Calculated properties

We ran PBE+D3(BJ) on MgZn2O3 (space group P-3m1) (+3% biaxial strain in the (0001) plane) and found that its strain energy is 16.76 meV per atom and its mean in-plane stress σ∥ (positive = tensile) is 8.902 GPa.

When Mg5ZnO6 (space group R3) is calculated with PBE, the unit-cell edge length a is 5.723 Å, the unit cell dimension c is 15.49 Å, the ρ is 3.207 g cm⁻³ and the ⟨dNN⟩ is 1.990 Å.

When Nb3Mo3CoAg (space group R3) is calculated with r²SCAN (remark: doubtful: it includes the strain energy of another functional's geometry), the E_f is 0.18 eV per atom.

When AlW3C2 (space group P63/mmc, hexagonal) (on the lattice of Ta3AlC2) is calculated with PBE, the mean density of states in a window of roughly ±0.4 eV centred on EF is 0.684 states/eV per atom.

When ordered Mg0.5Cd0.25Zn0.25O (space group P3m1, trigonal) (at 6 GPa) is calculated with r²SCAN, the ⟨ε∞⟩ is 3.671.

We ran PET-OMat-S (machine-learned potential) on SnGeSe2 (space group P4/mmm) and found that its cell volume per atom is 25.4 Å3/atom.

When Sn2SrPbO6 (space group P4/mmm, tetragonal) is calculated with PBE, the G_VRH is 83.75 GPa, the Hill-averaged Young's modulus is 210.5 GPa and the energy relative to the I-42m phase is 34.92 meV per atom.

We ran WC on NiAs-type MoN (space group P63/mmc, hexagonal) (+0.5% uniaxial strain along [0001]) and found that its calculated electronic band gap is 0.00 eV. In experiments on unstrained MoN (hexagonal, ordered, P63mc), the band gap is 0 eV (a metal, no gap).

We ran HSE06@PBE on InAlN2 (space group Cm) (+1.2% biaxial strain in the (100) plane) and found that its calculated electronic band gap is 2.16 eV. In the lab, Al0.5In0.5N (alloy, wurtzite, P63mc) shows an optical gap of 2.56 eV (film, sputtered on sapphire, degenerate n-type 10^20-10^21 cm-3, Burstein-Moss shifted).

We ran PET-OMat-S (machine-learned potential) on MoZrN2 (space group P4/mmm) (on the lattice of HfZrN2) and found that its bulk elastic modulus is 187 GPa.

When Ti2PbBaO6 (space group I4mm, tetragonal) (+2% biaxial strain in the (110) plane) is calculated with PBE (remark: doubtful), the unit cell dimension c is 9.473 Å.

We ran GFN1-xTB (tight binding) on ordered MoS1.25Se0.75 (space group Cm, monoclinic) (-1.2% biaxial strain in the (100) plane) (remark: doubtful: it relaxed to a cell whose proportions differ from the given one's by over 8%) and found that its calculated min. direct gap is 1.319 eV.